Computed values

BiNbO4 (space group P-1), Si substituting for O (site 6 of 8), 1 in 16 by HSE → unit-cell edge length a 5.744 Å, unit-cell edge length b 8.158 Å, lattice parameter c 7.810 Å, ⟨dNN⟩ (dopant site, 2-fold coordination) 2.170 Å, volume change per atom 8.465 %